Calculated properties

Within PBEsol, tetragonal CdMg2Cu2 intermetallic [I4/mmm, tetragonal] (remark: doubtful: the cell is unstable against strain in DFT) is found to have an elastic stiffness constant C11 of 30.85 GPa, an elastic stiffness constant C12 of 81.96 GPa, an elastic stiffness constant C13 of 50.54 GPa, an elastic stiffness constant C33 of 105.4 GPa and an elastic stiffness constant C44 of -23.85 GPa.